[r²SCAN+U] GdCu₃Al₄O₁₂ (space group Im3̄, No. 204): volume = 9.1 Å³ per atom
[r²SCAN+rVV10] RhBi₃(103) surface (space group Pnma, No. 62): surface energy = 0.49 J/m²
[r²SCAN+rVV10] LiLa6Cu5Bi8 (space group I-4): formation energy = -0.80 eV per atom
[DD-r²SCANH with spin-orbit coupling] Pb₉TiO₁₁ (space group P4, No. 75): theoretical band gap = 2.75 eV
[r²SCAN+rVV10] Ni₂IrPt₂Cu₉Ga₂ (space group P2/m, No. 10): shear modulus = 66 GPa, Young's modulus = 177 GPa
[r²SCAN+rVV10] Th₂CAs (space group R3̄m, No. 166): bulk modulus = 129 GPa
[HSE06] K₂MgSiO₄ (space group Pca2₁, No. 29): theoretical band gap = 5.88 eV
[r²SCAN+rVV10] MgBeF₄ (space group P3₁21, No. 152): formation energy = -3.58 eV per atom
[r²SCAN] SmTc₂Si₂(001) surface (space group I4/mmm, No. 139), another termination: surface energy = 1.64 J/m²
[G₀W₀@r²SCAN] TiSn2O6 (space group Pbcn): theoretical excess of the least direct gap over the band gap by G0W0, before the exciton = 0.00 eV
[r²SCANh] PbLa₇GaAl₇O₂₄ (space group R3, No. 146): theoretical band gap with spin-orbit coupling = 1.48 eV
[HSE06] Mg10Ni3O16 (space group C2/m): formation energy = -2.20 eV per atom
[r²SCAN+rVV10] titanium dioxide (space group Pmmn, No. 59): theoretical band gap = 3.47 eV [expt.: TiO2 (phase not stated): band gap 3.0 eV (298 K)]
[HSE06] GaSe₂ (space group P1̄, No. 2): theoretical least direct gap = 1.36 eV
[r²SCAN] Mg16TcSb7N24 (space group Pm), (010) surface: surface energy = 1.39 J/m²
[r²SCAN] Ti₂RuIr₂GeSi(110) surface (space group Cc, No. 9) (remark: may be polar): surface energy = 2.25 J/m²
[HSE06] CuGa₇Ti₈O₂₈ (space group P1, No. 1): density = 4.12 g/cm³
[r²SCAN] lithium indium diselenide (space group Fd3̄m, No. 227): density = 5.37 g/cm³, energy above competing phases = 66 meV/atom, cohesive energy = 3.24 eV/atom [expt.: LiInSe2 (orthorhombic, Pna21): density 4.47 g/cm³]
[r²SCAN] Rb₂MgAlGe₂ (space group Pmma, No. 51): volume = 33.0 Å³ per atom
[r²SCAN] Ba₂Sc₄Os₂SnGe (space group P4/nmm, No. 129): surface energy of the lowest termination of the easiest face = 0.22 J/m², work function of the lowest termination of the easiest face = 2.07 eV
[r²SCAN] Ag₃HgAl₂ (space group P6̄m2, No. 187): shear modulus = 35 GPa, Young's modulus = 93 GPa
[r²SCAN] Mn₂Fe₂₁B₆ (space group Fm3̄m, No. 225) (remark: the magnetic order is undecided): largest atomic moment = 3.81 μB, magnetisation = 1.61 T, size of the spin polarisation at Fermi level = 29 %, lead of parallel spins over the best other order = -11 meV per magnetic atom
[r²SCAN] IrCu₂Zn(104) surface (space group P4/nmm, No. 129): work function = 4.96 eV
[r²SCAN] TlReO₃(100) surface (space group Cmcm, No. 63): work function = 3.20 eV
[r²SCAN] Mg₅RhPd₅Pb(114) surface (space group I4̄m2, No. 119): surface energy = 1.22 J/m²
[r²SCAN] KLi5Nb6O12 (space group P31m): formation energy = -2.54 eV per atom
[r²SCAN] Fe₂ReIn (space group Cmcm, No. 63): volume = 16.0 Å³ per atom
[r²SCAN] Zr₅Ge₄ (space group Cmce, No. 64): volume = 19.7 Å³ per atom
[r²SCAN+rVV10] NaPtSc₆I₁₂(112̄0) surface (space group R3̄, No. 148): adsorption energy of CO by the try's functional = -0.76 eV, length of the adsorbed CO's bond = 1.127 Å
[LDA] LaThNiN (space group Cmcm), (111) surface, no spin: surface energy = 1.15 J/m²
[r²SCAN] VP₂O₇ (space group P1̄, No. 2) (remark: the magnetic order is undecided): largest atomic moment = 0.82 μB, magnetisation = 0.09 T, lead of parallel spins over the best other order = 1 meV per magnetic atom
[r²SCAN+rVV10] chalcopyrite-type zinc silicon phosphide: formation energy = -0.40 eV per atom [expt.: formation enthalpy -123.9 kJ/mol]